Sc5Si3 (P6_3/mcm, no. 193), Ge_Sc (8-fold site), 1/20 substitution; r2SCAN+SOC; ΔE_sub: 2.04 eV